Calculated properties

Ta2WMo6 (C2/m), (100) surface, 12.2 Å film / r²SCAN / density of states within about 0.2 eV of the Fermi level: 0.624 states/eV per atom
TiAu4 (No. 87), (101) facet, film thickness 6.7 Å / GGA-PBEsol / density of states within about 0.2 eV of the Fermi level: 0.703 states/eV per atom
ScPtSn (No. 186), (11-20) facet, film thickness 9.0 Å / HSE / density of states within about 0.2 eV of the Fermi level: 0.453 states/eV per atom
Ti3Ta2Ru4Co (P4mm), (110) surface, 6.4 Å film / GGA-PBEsol / density of states within about 0.2 eV of the Fermi level: 0.829 states/eV per atom
LaScPt2Ge2 (No. 164) / GGA-PBEsol / density of states within about 0.2 eV of the Fermi level: 0.388 states/eV per atom
Ta2NbP3 (No. 155), (10-10) facet, film thickness 9.9 Å / r2SCAN+SOC (remark: doubtful: the average over energy may be far from the value at the Fermi level itself, and can even change the other way) / density of states within about 0.2 eV of the Fermi level: 0.453 states/eV per atom
Mn3Fe4 (No. 12), (100) facet, film thickness 8.0 Å / r²SCAN / density of states within about 0.2 eV of the Fermi level: 0.489 states/eV per atom / spin polarisation near the Fermi level: -40.27 % / largest spin moment on one atom: 3.937 μB
GdB2, slab model of the (11-20) surface, ≈8 Å thick, Gd → Y substitution at the outermost Gd sites / HISS / density of states within about 0.2 eV of the Fermi level: 0.236 states/eV per atom / spin polarisation near the Fermi level: -24.34 % / largest spin moment on one atom: 7.130 μB
Y3Sb2S (No. 164) / r²SCAN / density of states within about 0.2 eV of the Fermi level: 0.277 states/eV per atom
NbRhAu (No. 107), (110) facet, film thickness 4.7 Å / WC / density of states within about 0.2 eV of the Fermi level: 0.821 states/eV per atom
CaZnGa3 (No. 119), (100) facet, film thickness 8.3 Å / TM / density of states within about 0.2 eV of the Fermi level: 0.389 states/eV per atom
CoPdNi2 (I-4m2), (100) surface, 8.9 Å film / HSE (remark: doubtful: the cells may be in different spin or electronic states, so their differences needn't come from the stated change) / density of states within about 0.2 eV of the Fermi level: 0.273 states/eV per atom / spin polarisation near the Fermi level: -12.87 % / largest spin moment on one atom: 2.401 μB